Calculated properties

InGaZnO4 (amorphous, low density, 5.53 g/cm³), O atom (bonded to 2 In and 2 Zn; 3.85 Å from the defect) at interstitial H (charge -1; as a hydroxyl; nearest metals Zn at 2.5 Å, Zn at 2.5 Å, In at 2.6 Å, Ga at 2.7 Å and Ga at 2.9 Å) by r2SCAN (remark: not checked against measurements; a learned potential made the glass; metals trap two of the electrons, and in HSE06 such forms are almost never as stable as charge +1; without the cell's charged background, about 0.2 eV higher per unit of positive charge; with the core hole its sign may differ) -> initial-state ΔBE(O 1s) vs. the O mean in the defect-free film 0.39 eV, O 1s binding energy shift in the initial-state approximation, relative to the same atom without the defect 0.23 eV